Computed values

Compound; Space group; Case; Method; Isotropic ¹³C hyperfine coupling constant [MHz]; Dipolar part of the ¹³C hyperfine interaction, (A∥ − A_iso)/2 [MHz]; N↑ − N↓ in the atom's Voronoi cell [electrons]
4H-SiC; P63mc; point defect N(i), 4H polytype, charge +2, spin 1/2, about Cs symmetry, nucleus: C with 4 Si at 1.84 to 1.90 Å, 2.73 Å from the atom with the most spin, mean of 2 alike; DD-PBE0 on HSE06 geometries; 7.73; 2.92; 0.024